Calculated properties

Crystal; Symmetry; System; Functional; Result
strontium calcium tungsten nitride (SrCa2WN4); Pmn21; substitutional Ag impurity at the Sr site, 1 in every 4 substituted; HSE06; "calculated widest gap near the Fermi level 2.646 eV; calculated gap between filled and empty levels 0.683 eV; net spin moment of the cell 1 μB; largest spin moment on one atom 0.282 μB"
Zn6S2Se3Te; P-4m2; neutral Zn vacancy (site 3 of 3), 24 atoms/cell; HSE06; "calculated widest gap near the Fermi level 2.192 eV; calculated gap between filled and empty levels 0.000 eV"